Within r2SCAN, the (1 1 0) surface plane of L21 Co2HfGa is found to have an adsorption energy of H by r2SCAN of -0.95 eV, an adsorption energy of CH3 by r2SCAN of 0.18 eV and an adsorption energy of H less that of CH3 by r2SCAN of -1.13 eV.
The (0 0 1) surface plane of Mn3Fe (space group No. 71) was studied in r2SCAN, where its adsorption energy of H by r2SCAN equals -0.72 eV, its adsorption energy of CO by r2SCAN equals -1.98 eV and its adsorption energy of H less that of CO by r2SCAN equals 1.26 eV.
The (0001) surface plane of Zr2Fe3Al (space group No. 194) was studied in r2SCAN, where its adsorption energy of H by r2SCAN equals -0.991 eV.
Within r2SCAN, the (0 0 1) surface plane of LiDy4Se5 (space group No. 87) is found to have an adsorption energy of H by r2SCAN of 0.012 eV, an adsorption energy of CO by r2SCAN of -0.81 eV and an adsorption energy of H less that of CO by r2SCAN of 0.82 eV.
Within r2SCAN, the (101) surface of LiAg (space group I41/amd) is found to have an adsorption energy of H by r2SCAN of -0.14 eV, an adsorption energy of S by r2SCAN of -2.05 eV and an adsorption energy of H less that of S by r2SCAN of 1.92 eV.
Within r2SCAN, ordered Hf0.8Zr0.2C (space group No. 87) is found to have an adsorption energy of H by r2SCAN of -0.53 eV.
Within r2SCAN, the (1 0 0) surface plane of thiospinel CuCo2S4 is found to have an adsorption energy of H by r2SCAN of -0.36 eV.
Within r2SCAN, the (10-17) surface plane of zeta-Ti4N3 is found to have an adsorption energy of H by r2SCAN of -1.44 eV.
The (210) surface of FeCoP (space group Pnma) was studied in r2SCAN, where its adsorption energy of H by r2SCAN equals -0.65 eV, its adsorption energy of CH3 by r2SCAN equals 0.55 eV and its adsorption energy of H less that of CH3 by r2SCAN equals -1.20 eV.
Within r2SCAN, Fe3AlSi2 (space group No. 164) (slab: large) is found to have an adsorption energy of H by r2SCAN of -0.747 eV, an adsorption energy of CO by r2SCAN of -2.40 eV and an adsorption energy of H less that of CO by r2SCAN of 1.65 eV.
Zr5N2 (space group No. 15) was studied in r2SCAN (remark: −1.36 eV and −1.11 eV on other faces), where its adsorption energy of H by r2SCAN equals -1.32 eV.
Within r2SCAN, the (0001) surface of FeCo3Ni3 (space group R3m) (slab: large) is found to have an adsorption energy of H by r2SCAN of -0.50 eV, an adsorption energy of CO by r2SCAN of -1.655 eV and an adsorption energy of H less that of CO by r2SCAN of 1.15 eV.